rhombohedral In<sub>3</sub>S<sub>4</sub>Ta<sub>2</sub> in No. 166, (0001) face
functional: vdW-DF3-opt2
work function: 3.79 eV

orthorhombic CsSi<sub>4</sub>Te<sub>4</sub>Zr<sub>4</sub> in No. 65
functional: r²SCAN+rVV10
mass per unit volume: 5.34 g/cm^3
E<sub>hull</sub> (compound itself excluded from the hull): -12 meV per atom
cohesive energy: 5.14 eV/atom
DOS(E<sub>F</sub>): 0.26 per eV per atom

triclinic Ga<sub>3</sub>MnNb<sub>11</sub>O<sub>36</sub>W in No. 1
functional: r²SCAN
remark: the magnetic order is undecided
largest site-resolved magnetic moment: 4.05 Bohr magnetons

monoclinic F<sub>4</sub>La<sub>2</sub>LiO<sub>8</sub>Ta<sub>2</sub>Y in No. 15
functional: HSE
calculated E<sub>g</sub>: 6.16 eV